## zinc-blende SnGe, (110) face, H-terminated 6.5 Å slab
PBE+D3(BJ) results
conduction band minimum below the vacuum level: 3.70 eV

## ThCr2Si2-type BaRu2As2 (space group No. 139), (101) face, 4.0-Å-thick slab
r2SCAN results
conduction band minimum below the vacuum level: 4.15 eV

## Ga2CO (space group R3m), (11-20) surface, 6.6 Å film
r2SCAN results
conduction band minimum below the vacuum level: 4.98 eV

## Gd2O3 (space group R-3c), (0001) surface, 5.0 Å film
PBEsol results
conduction band minimum below the vacuum level: 1.32 eV
measured: Gd2O3 (Ia-3): electron affinity 2.5 eV

## 4H-SiC (space group P63mc), (10-10) surface, 5.3 Å film, hydrogen-capped
LDA results
conduction band minimum below the vacuum level: 2.18 eV

## BiSbTe3, atomically thin sheet
PBEsol results
conduction band minimum below the vacuum level: 4.35 eV

## dirhodium trisulfide, (0001)-oriented film, ~8 Å thick
HSE06@PBE results
conduction band minimum below the vacuum level: 4.97 eV

## Ga2TeSe, atomically thin sheet
WC results
remark: doubtful
conduction band minimum below the vacuum level: 4.29 eV

## TiRuTe (space group F-43m), (110) surface, 6.4 Å film
WC results
conduction band minimum below the vacuum level: 3.93 eV

## Y2Sc2InN5 (space group I4/mmm), (110) surface, 7.1 Å film
LDA results
conduction band minimum below the vacuum level: 3.37 eV

## HfZrS2Se2 (space group No. 8), atomically thin sheet, 2 monolayers
LAK results
conduction band minimum below the vacuum level: 5.10 eV

## WSSe (space group No. 6), atomically thin sheet, 4 monolayers
PBE+D3(BJ) results
remark: doubtful
conduction band minimum below the vacuum level: 3.73 eV